{"compound": "3C-silicon carbide", "space_group": "F-43m", "system": "Si_i defect, 3C stacking, center with charge +4 and full tetrahedral symmetry", "method": "DFT-r2SCAN", "mean Si–C distance (defect Si to 4 C neighbours) [Å]": 1.827, "net μ_spin [μ_B]": 0}